| Compound | Symmetry | Case | Method | Remark | Result |
|---|---|---|---|---|---|
| monoclinic HfO2(010) between W(110) electrodes | - | Hf atom (bonded to 5 O at 2.08 to 2.17 Å and 1 W at 3.18 Å; 4.3 Å from the defect's centre; 3.0 Å into the monoclinic HfO2(010) from the electrode's outer plane) at C on O's site (1.4 Å outside the electrode's outer plane) in a stack | LAK ΔSCF on r²SCAN geometries | atoms' shifts narrowly missed their lab check; one small model of the interface; atoms move off their sites; without the defect, a final state screened by an electron from the metal, up to 1 eV under the poorly screened one; a final state screened by an electron from the metal, up to 1 eV under the poorly screened one; the frozen core made Hf's shifts 21% too large in test molecules | Hf 4f binding energy shift with respect to the same atom without the defect -0.16 eV |
| cubic WN | #221 | indium-for-nitrogen substitution, chemical potentials bounded by the elemental phases or spontaneous vacancy formation, competing compounds not considered | RPBE on r²SCAN geometries | not checked against measurements | solution energy of In under W-rich conditions, relative to bulk In 4.78 eV; solution energy of In under N-rich conditions, relative to bulk In 5.25 eV |
| cleavage of Al(C2H5)2I* into Al(C2H5)2* and I* on the Al/Cu-terminated (101) surface of θ-phase CuAl2 | - | - | rev-vdW-DF2 | this method missed its lab check; no saddle was found on the path; the top lies below the separated reactants or products | top of the proposed energy profile, with the gas-phase reactant as the zero of energy -1.66 eV |
| ordinary near-interfacial Ge-Ge bond in atomistic model 2 of GeO2 on a Ge(001) substrate | - | 0.0 Å into the Ge from interface 1, total charge 0, reaction: Ge-Ge + H2 → Ge-H + H-Ge | RPBE | one path at one site in one model; not checked against measurements | initial-state energy relative to the isolated neutral site and gas-phase H2 0.67 eV; apparent reaction barrier measured from the isolated neutral site and gaseous H2 2.65 eV; EFS relative to neutral site + H2(g) 1.22 eV |
| Ge | - | iridium at a substitutional site, neutral charge state, 1 unpaired electron, defect concentration 1 × 10²⁰ cm⁻³ | r²SCAN + T-matrix and Boltzmann transport | this method missed its lab check; leaves out scattering by the defect's spin or reorientation | average defect scattering rate of 0.5 THz phonons from the force-constant difference alone 0.12 ns⁻¹; average defect scattering rate of 1 THz phonons from the force-constant difference alone 3.0 ns⁻¹; average defect scattering rate of 1.5 THz phonons from the force-constant difference alone 54 ns⁻¹; average defect scattering rate of 2 THz phonons from the force-constant difference alone 61 ns⁻¹; average defect scattering rate of 3 THz phonons from the force-constant difference alone 53 ns⁻¹; average defect scattering rate of 4 THz phonons from the force-constant difference alone 11 ns⁻¹ |
| indium gallium oxide (amorphous, 1 In per 5 Ga) | - | Ga atom (bonded to 4 O; 2.85 Å from the defect) at interstitial H (charge -1; as a hydroxyl; nearest metals Ga at 2.4 Å, Ga at 2.5 Å, Ga at 2.5 Å, Ga at 2.7 Å and Ga at 2.8 Å) | r²SCAN | such values missed their lab check; a learned potential made the glass; metals trap two of the electrons, and in HSE06 such forms are almost never as stable as charge +1 | ⁷¹Ga NMR quadrupolar coupling parameter C_Q 12.8 MHz; electric-field-gradient (EFG) asymmetry η 0.25 |
| Pt | Fm-3m | free-standing 0.68 nm thick (111) film, 3 atomic layers, with 7.5 F atoms/nm² adsorbed in an ordered layer on the top face | PBEsol + non-self-consistent spin-orbit coupling | - | electronic density of states D(EF) per atom of the conducting material 1.53 states/(eV atom) |
| atomic H adsorbed on Ru/Si-terminated CsCl-type RuSi(110) precovered with 12.3 Si per nm² | - | in-plane cell area 0.97 nm² | r²SCAN+rVV10//rev-vdW-DF2 | the same calculation in rev-vdW-DF2 missed its lab check on clean surfaces | formation energy E_f with respect to gaseous H2 -0.48 eV; change in adsorption energy relative to the clean surface (positive = weaker binding) -0.20 eV |